Within SevenNet-l3i5 (machine-learned potential), NaAg₃TiTe₄ (P4̄3m) is found to have a longitudinal acoustic velocity (polycrystalline average) of 2.622 km/s, a polycrystalline transverse sound velocity of 1.050 km/s and a Debye temperature (elastic) of 110.9 K. Within r2SCAN, CrCo₇ (P6̄m2) (remark: doubtful) is found to have a longitudinal acoustic velocity (polycrystalline average) of 5.080 km/s, a polycrystalline transverse sound velocity of 3.143 km/s and a Debye temperature (elastic) of 466.0 K. Within SevenNet-l3i5+D3(BJ) (machine-learned potential), ordered In₀.₂₅Ga₀.₅Al₀.₂₅Sb (Ama2) is found to have a longitudinal acoustic velocity (polycrystalline average) of 3.429 km/s, a polycrystalline transverse sound velocity of 1.718 km/s and a Debye temperature (elastic) of 184.6 K. W₄NiGaS₈ (F4̄3m) was studied in PBEsol, where its longitudinal acoustic velocity (polycrystalline average) equals 5.079 km/s, its polycrystalline transverse sound velocity equals 2.288 km/s and its Debye temperature (elastic) equals 299.3 K. CrCo₂Sn (Fm3̄m) was studied in MACE-MPA-0 (machine-learned potential), where its longitudinal acoustic velocity (polycrystalline average) equals 5.062 km/s, its polycrystalline transverse sound velocity equals 2.490 km/s and its Debye temperature (elastic) equals 351.0 K. Within PBEsol, Rb₂CdPbTe₄ (I4̄2m) (fixed Rb₂CdGeTe₄ cell) is found to have a longitudinal acoustic velocity (polycrystalline average) of 2.223 km/s, a polycrystalline transverse sound velocity of 1.077 km/s and a Debye temperature (elastic) of 111.1 K. ordered InP₀.₂₅As₀.₂₅Sb₀.₅ (I4̄2m) was studied in PET-OMat-S (machine-learned potential), where its longitudinal acoustic velocity (polycrystalline average) equals 3.746 km/s, its polycrystalline transverse sound velocity equals 2.064 km/s and its Debye temperature (elastic) equals 215.5 K. ordered Ga₀.₂Al₀.₈As₀.₈Sb₀.₂ (Imm2) was studied in PBEsol, where its longitudinal acoustic velocity (polycrystalline average) equals 5.321 km/s, its polycrystalline transverse sound velocity equals 3.003 km/s and its Debye temperature (elastic) equals 344.6 K. Y₃SiC (Pm3̄m) was studied in PET-OMat-S (machine-learned potential), where its longitudinal acoustic velocity (polycrystalline average) equals 6.079 km/s, its polycrystalline transverse sound velocity equals 3.760 km/s and its Debye temperature (elastic) equals 440.3 K. Within PBEsol, TaMnCoRh (I4̄m2) is found to have a longitudinal acoustic velocity (polycrystalline average) of 5.311 km/s, a polycrystalline transverse sound velocity of 2.834 km/s and a Debye temperature (elastic) of 400.5 K. AuSbAs (P2₁3) (fixed AuBiAs cell) was studied in PET-OMAD-S (machine-learned potential), where its longitudinal acoustic velocity (polycrystalline average) equals 3.325 km/s, its polycrystalline transverse sound velocity equals 1.643 km/s and its Debye temperature (elastic) equals 191.7 K. Within HSE06, EuHg (Pm-3m) is found to have a longitudinal acoustic velocity (polycrystalline average) of 2.400 km/s, a polycrystalline transverse sound velocity of 1.382 km/s and a Debye temperature (elastic) of 145.7 K. Within PBEsol, MnFe₅Pt₆ (Cmmm) (fixed MnFe₅Ni₆ cell) (remark: doubtful) is found to have a longitudinal acoustic velocity (polycrystalline average) of 6.301 km/s, a polycrystalline transverse sound velocity of 3.582 km/s and a Debye temperature (elastic) of 536.2 K. Within PET-OMat-S (machine-learned potential), ReW₃O₁₂ (Im3̄m) is found to have a longitudinal acoustic velocity (polycrystalline average) of 7.714 km/s, a polycrystalline transverse sound velocity of 4.499 km/s and a Debye temperature (elastic) of 613.2 K. Within PBEsol, ordered Ta₀.₅Nb₀.₅B₂ (Cmmm) is found to have a longitudinal acoustic velocity (polycrystalline average) of 7.835 km/s, a polycrystalline transverse sound velocity of 4.688 km/s and a Debye temperature (elastic) of 740.8 K. TiTaNbCo (F-43m) (on the lattice of TiTaMoCo) was studied in MACE-MPA-0 (machine-learned potential), where its longitudinal acoustic velocity (polycrystalline average) equals 5.729 km/s, its polycrystalline transverse sound velocity equals 2.445 km/s and its Debye temperature (elastic) equals 333.6 K. Fe5GaSn2 (I4/mmm) was studied in PBEsol, where its longitudinal acoustic velocity (polycrystalline average) equals 4.971 km/s, its polycrystalline transverse sound velocity equals 2.450 km/s and its Debye temperature (elastic) equals 347.1 K. Within PET-OMAD-S (machine-learned potential), Ta₁₅Ru (Pm3̄m) is found to have a longitudinal acoustic velocity (polycrystalline average) of 3.748 km/s, a polycrystalline transverse sound velocity of 1.519 km/s and a Debye temperature (elastic) of 197.8 K. Within GFN1-xTB (tight binding), Rh₇Li (Fm3̄m) is found to have a longitudinal acoustic velocity (polycrystalline average) of 5.346 km/s, a polycrystalline transverse sound velocity of 2.957 km/s and a Debye temperature (elastic) of 410.8 K. Within GFN1-xTB (tight binding), ZrRu₇ (Fm3̄m) is found to have a longitudinal acoustic velocity (polycrystalline average) of 5.268 km/s, a polycrystalline transverse sound velocity of 3.007 km/s and a Debye temperature (elastic) of 395.9 K. titanium(III) phosphide (Fm3̄m) was studied in MACE-MPA-0 (machine-learned potential), where its longitudinal acoustic velocity (polycrystalline average) equals 7.296 km/s, its polycrystalline transverse sound velocity equals 4.522 km/s and its Debye temperature (elastic) equals 602.4 K. Within MACE-MPA-0 (machine-learned potential), TlPdF₃ (Pm3̄m) is found to have a longitudinal acoustic velocity (polycrystalline average) of 3.495 km/s, a polycrystalline transverse sound velocity of 1.633 km/s and a Debye temperature (elastic) of 215.4 K. Within PET-OMat-S (machine-learned potential), Rh7Cd (Fm-3m) is found to have a longitudinal acoustic velocity (polycrystalline average) of 5.502 km/s, a polycrystalline transverse sound velocity of 3.059 km/s and a Debye temperature (elastic) of 414.3 K. Within PET-OMat-S (machine-learned potential), cubic perovskite lithium metatantalate is found to have a longitudinal acoustic velocity (polycrystalline average) of 7.278 km/s, a polycrystalline transverse sound velocity of 4.033 km/s and a Debye temperature (elastic) of 577.6 K. Measurements on LiTaO3 (R3c) find a longitudinal speed of sound of 6.19 km/s (acoustic velocity for backward Brillouin scattering) and a Debye temperature of 504 K (from elastic constants, tantalum-rich crystal). Measurements on LiTaO3 (trigonal, R3c) find a transverse speed of sound of 3.514 km/s (298 K, Hill average of measured adiabatic single-crystal elastic constants).